## RbYO2 in R-3m, (10-14) surface, ending in O over RbY, from the bulk band edges
HSE06 results
E_vac − E_CBM: -0.53 eV

## AlCuS4Zn2(110) surface in I-42m, No. 121, CuAlS2-terminated, with Zn2S2 beneath, from the bulk band edges
r2SCAN results
E_vac − E_CBM: 3.41 eV

## AgAlCd2S4(101) surface in I-42m, No. 121, terminated by half a plane of Ag, with S beneath, from the bulk band edges
r2SCAN results
E_vac − E_CBM: 4.38 eV

## ordered Mg0.125Zn0.875O(10-10) surface in P3m1, No. 156, Zn2O2-terminated, with Zn2O2 and MgZnO2 beneath, from the bulk band edges
HSE06 results
E_vac − E_CBM: 4.23 eV

## Ca5P8(010) surface in C2/m, No. 12, Ca-terminated, with Ca and 2 P beneath, from the bulk band edges
r2SCAN results
E_vac − E_CBM: 2.21 eV

## β-B3Si(110) surface, B-terminated, with 2 B beneath, from the bulk band edges
HSE06 results
E_vac − E_CBM: 3.04 eV

## CrO7P2Sr(001) surface in P21/c, No. 14, O-terminated, with Sr beneath, from the bulk band edges
r2SCAN+U results
E_vac − E_CBM: 1.88 eV

## AgPdZr2F11 in C2/m, (11-1) surface, ending in F over F, from the bulk band edges
HSE06 results
E_vac − E_CBM: 5.48 eV

## AlCu2GaS2Se2(11-1) surface in C2, No. 5, Cu-terminated, with Se beneath, from the bulk band edges
r2SCAN results
E_vac − E_CBM: 3.94 eV

## BiCa2O6V(130) surface in Cmc21, No. 36, CaO-terminated, with O beneath, from the bulk band edges
HSE06 results
E_vac − E_CBM: 1.69 eV

## ordered Ga0.5Al0.5F3(11-20) surface in R-3, No. 148, terminated by 2 F, with F beneath, from the bulk band edges
r2SCAN results
E_vac − E_CBM: 5.11 eV

## La2PtO2 in I4/mmm, (101) surface, ending in La over O, from the bulk band edges
HSE06 results
E_vac − E_CBM: 1.32 eV

## C14H20CuN4O12Zn in P-1, (10-2) surface, ending in half a plane of H4O2 over HO, from the bulk band edges
HSE06 results
E_vac − E_CBM: 3.44 eV

## BiRuO4 in C2/c, (110) surface, ending in O over Ru, from the bulk band edges
r2SCAN results
E_vac − E_CBM: 5.51 eV

## Ca3Ge2As4 in P21/c, (100) surface, ending in Ca (out of CaGe) over half a plane of As, As, Ge (out of CaGe) and 2 Ca, from the bulk band edges
HSE06 results
E_vac − E_CBM: 2.24 eV

## Ca3O7Sn2(010) surface in Cmc21, No. 36, terminated by 4 O, with 3 O beneath, from the bulk band edges
HSE06 results
E_vac − E_CBM: 2.74 eV

## HoO4P(110) surface in I41/amd, No. 141, terminated by 2 O, with HoP beneath, from the bulk band edges
HSE06 results
remark: 4f levels left out
E_vac − E_CBM: 1.03 eV

## AgZn2GaSe4 in I-42m, (110) surface, ending in Se over 2 Zn, from the bulk band edges
HSE06 results
E_vac − E_CBM: 4.44 eV

## Cu2O4Sr(001) surface in I41/a, No. 88, terminated by half a plane of Cu, with 2 O beneath, from the bulk band edges
HSE06 results
E_vac − E_CBM: 3.91 eV

## RbNiCl3 in P63/mmc, (21-30) surface, ending in Cl over Cl, Rb and Cl, from the bulk band edges
HSE06 results
E_vac − E_CBM: 3.20 eV

## KScMo2O8 in P-3m1, (0001) surface, ending in half a plane of KO2 over Mo, from the bulk band edges
HSE06 results
E_vac − E_CBM: 2.58 eV

## CuO6PtSr3(001) surface in C2/c, No. 15, Sr-terminated, with O beneath, from the bulk band edges
HSE06 results
E_vac − E_CBM: 1.15 eV

## C8H8DyNO9(110) surface in P-1, No. 2, O-terminated, with 3 H beneath, from the bulk band edges
HSE06 results
remark: 4f levels left out
E_vac − E_CBM: 2.94 eV

## BiCuO3(100) surface in Pnma, No. 62, Bi-terminated, with 2 O beneath, from the bulk band edges
r2SCAN results
E_vac − E_CBM: 3.43 eV

## ordered AgTe0.5S1.5(110) surface in Cmc21, No. 36, terminated by 2 S, with Ag beneath, from the bulk band edges
r2SCAN+rVV10 results
E_vac − E_CBM: 3.86 eV

## Mn2O14P4Si(001) surface in C2/c, No. 15, O-terminated, with O and P beneath, from the bulk band edges
HSE06 results
E_vac − E_CBM: 2.94 eV

## O4SrTm2(100) surface in Pnma, No. 62, terminated by half a plane of Sr, with O, O, Tm2O, O, O, Tm2O, O, O, 2 Sr and O beneath, from the bulk band edges
HSE06 results
remark: 4f levels left out
E_vac − E_CBM: -0.56 eV

## HfSiTe4(010) surface in Cmc21, No. 36, Te-terminated, with Te and Te beneath, from the bulk band edges
r2SCAN+rVV10 results
E_vac − E_CBM: 4.08 eV

## Mg3O11Ta6(01-11) surface in P-3m1, No. 164, Mg-terminated, with Ta beneath, from the bulk band edges
HSE06 results
E_vac − E_CBM: 1.29 eV

## spinel CdDy2S4(110) surface, terminated by half a plane of Dy, with S beneath, from the bulk band edges
HSE06 results
remark: 4f levels left out
E_vac − E_CBM: 3.91 eV

## β-Ga2O3(20-1) surface, Ga-terminated, with O beneath, from the bulk band edges
HSE06 results
E_vac − E_CBM: 5.00 eV
observed: Ga2O3 (C2/m): electron affinity 4 eV (approximate)

## Cu3In3Se8Si(102) surface in P-4, No. 81, Se-terminated, with Cu and CuSiSe beneath, from the bulk band edges
HSE06 results
E_vac − E_CBM: 4.42 eV